{"formula": "LiCrSe2", "sg": "R-3m, rhombohedral", "case": "(11-20) facet, 11.0 Å thick", "xc": "PBEsol+DMFT", "max. long-lived d moment (PM state) [μ_B]": 3.314, "highest instantaneous on-site magnetic moment of the d electrons [μ_B]": 3.516}
{"formula": "CdO", "case": "(10-10) film, about 13 Å thick", "xc": "PBEsol", "a-axis lattice constant [Å]": 3.624, "lattice parameter b [Å]": 5.656, "average nearest-neighbor distance [Å]": 2.137, "distance between the outermost atomic planes [Å]": 10.51}
{"formula": "ordered In0.25Al0.75Sb0.5As0.5", "sg": "P1, triclinic", "xc": "HSE06", "calculated band-gap energy [eV]": 1.11}
{"formula": "ZnP2", "sg": "Pna21", "case": "(010) surface, 10.2 Å film", "xc": "PBEsol", "work function φ [eV]": 4.77}